Computed values

r2SCAN meta-GGA predicts that As1 Ni1 Sr1 in P6₃/mmc has an unscreened plasma frequency of 4.16 eV, a root-mean-square Fermi velocity of 4.59 ×10⁵ m/s, a ρ·λ of 15.3 ×10⁻¹⁶ Ω m², a ħω_p,min of 0.96 eV, a ħω_p (max) of 5.05 eV and a ρλ product along the best axis of 10.6 ×10⁻¹⁶ Ω m².
r2SCAN+U gives Cr1 O2 Sn1 in R-3m an unscreened plasma frequency of 6.67 eV, a root-mean-square Fermi velocity of 15.4 ×10⁵ m/s, a ρ·λ of 17.0 ×10⁻¹⁶ Ω m², a ħω_p,min of 0.85 eV, a ħω_p (max) of 8.15 eV and a ρλ product along the best axis of 11.4 ×10⁻¹⁶ Ω m².
r2SCAN meta-GGA predicts that Au1 Ge1 Pd6 in P4/mmm has an unscreened plasma frequency of 4.54 eV, a root-mean-square Fermi velocity of 4.08 ×10⁵ m/s, a ρ·λ of 10.9 ×10⁻¹⁶ Ω m², a ħω_p,min of 4.45 eV, a ħω_p (max) of 4.72 eV and a ρλ product along the best axis of 9.90 ×10⁻¹⁶ Ω m².
r2SCAN meta-GGA predicts that Ag5 Ge2 Sr1 in Immm has an unscreened plasma frequency of 4.69 eV, a root-mean-square Fermi velocity of 7.45 ×10⁵ m/s, a ρ·λ of 17.4 ×10⁻¹⁶ Ω m², a ħω_p,min of 4.36 eV, a ħω_p (max) of 5.05 eV and a ρλ product along the best axis of 15.5 ×10⁻¹⁶ Ω m².